Calculated properties

According to rev-vdW-DF2, Al(CH3)3 on Cl/Mo(110) at an Cl precoverage of 5.3 atoms/nm² (surface cell area 1.12 nm²) (remark: an adsorbed state may be short-lived) has a shortest bond from adsorbate Al to surface Mo of 2.69 Å, a shortest bond from adsorbate C to surface Mo of 2.58 Å and a longest Al-C bond length within the adsorbate of 2.02 Å.